Computed values

PBE0-D3(BJ)//ωB97X-D3(BJ) run on the gas-phase dissociative electron attachment e⁻ + PtO3 → PtO2 + O⁻ (remark: not checked against measurements) finished: thermodynamic energy threshold E_thr at 0 K = 1.29 eV
B2GP-PLYP-D3(BJ)//ωB97X-D3(BJ) run on electron ionization of gaseous MoF(NH2) with neutral loss of MoF to leave NH2⁺ and 2 free electrons (remark: not checked against measurements) finished: thermodynamic energy threshold E_thr at 0 K = 14.63 eV
ωB97M-V//ωB97X-D3(BJ) run on dissociation of an isolated WClBr molecule into WBr and Cl⁻ upon capture of a free electron (remark: not checked against measurements; a ground state's spin is unsure) finished: thermodynamic energy threshold E_thr at 0 K = 0.96 eV
r²SCAN-D4//ωB97X-D3(BJ) run on process MoO2HCl(g) + e⁻ → MoO2H(g) + Cl⁺(g) + 2e⁻ (remark: not checked against measurements) finished: thermodynamic energy threshold E_thr at 0 K = 17.62 eV